DFT results

Within r²SCAN (VASP), sodium interstitial at an intrinsic-type stacking fault with (111) fault plane in cubic aluminum antimonide (F-43m) (net charge +1 e) is found to have a QTAIM charge of Na at the energetically most favorable site in the fault of 0.8 e, a minimum Na–Al separation for the most stable site within the fault of 2.946 Å, a Bader charge of Na far from the fault of 0.8 e and a shortest Na–Al bond length far from the fault of 2.833 Å.
Within r²SCAN, an extra Na atom in amorphous GeSe (charge +1, mean over cells) (remark: a learned potential made the glass) is found to have a Bader atomic charge of Na at the TS of the hop of 0.84 e, a total spin moment at the transition state (TS) of the hop of 0.0 μ_B, a NN distance of Na (migration transition state, TS) of 2.69 Å and a strain energy of the amorphous host at the migration saddle point of 0.52 eV.
an Na atom dissolved interstitially in amorphous Ru50Zr50 (atom relaxed after insertion at the largest voids, unweighted mean over sites) was studied in r²SCAN (remark: a learned potential made the glass), where its Q_B(Na), relaxed site equals 0.70 e, its Bader volume of Na at rest equals 7.6 Å³, its magnetic moment of Na at rest (not at a saddle point) equals 0 μ_B and its shortest Na–X distance (X = any atom), relaxed geometry equals 2.71 Å.
Within r²SCAN, Na on Zn's site next to interstitial H in zinc-blende ZnS (F-43m) (charge 0, atom: Na with 6 S at 2.53 to 3.13 Å and 3 Zn at 2.84 Å, part of the defect) (remark: leaves out electrons in basins with no nucleus) is found to have a net Bader charge on Na in the ground state of 0.82 e.
Na(i) diffusion in tetragonal dimolybdenum nitride (I4_1/amd) was studied in r²SCAN, where its Bader atomic charge of sodium in the transition-state configuration equals 0.64 e, its local magnetic moment on Na in the transition state equals 0 μ_B, its defect relaxation volume in the saddle-point configuration equals 17.4 Å³, its minimum Na-Mo distance at the transition state equals 2.28 Å and its minimum Na-N distance at the transition state equals 2.35 Å.
Na diffusing by the vacancy mechanism in tetragonal niobium trialuminide (I4/mmm) (on the Al sublattice, in a pair with one Al vacancy) was studied in r²SCAN, where its Bader charge on Na in the most stable configuration equals 0.70 e, its m_Na, lowest-energy state equals 0 μ_B, its ΔV_rel (ground state) equals 4.9 Å³, its minimum Na-Nb distance in the ground state equals 2.81 Å and its minimum Na-Al distance in the ground state equals 2.87 Å.
Within r²SCAN, Na migration by the vacancy mechanism in Mo3Si (Pm-3n) (on Mo's site, paired with a vacancy of Mo) is found to have a Bader charge on Na in the most stable configuration of 0.76 e, a m_Na, lowest-energy state of 0 μ_B, a ΔV_rel (ground state) of -1.4 Å³, a minimum Na-Si distance in the ground state of 2.64 Å and a minimum Na-Mo distance in the ground state of 2.90 Å.
Na(i) diffusion in cubic trinickel silicide (Pm-3m) was studied in r²SCAN, where its Bader atomic charge of sodium in the transition-state configuration equals 0.71 e, its local magnetic moment on Na in the transition state equals 0 μ_B, its defect relaxation volume in the saddle-point configuration equals 25.6 Å³, its minimum Na-Ni distance at the transition state equals 2.06 Å and its minimum Na-Si distance at the transition state equals 2.27 Å.
Within r²SCAN, Na migration by the interstitial mechanism in Ta2N (P-31m) is found to have a Bader charge on Na in the most stable configuration of 0.65 e, a m_Na, lowest-energy state of 0 μ_B, a ΔV_rel (ground state) of 12.6 Å³, a minimum Na-Ta distance in the ground state of 2.31 Å and a minimum Na-N distance in the ground state of 2.38 Å.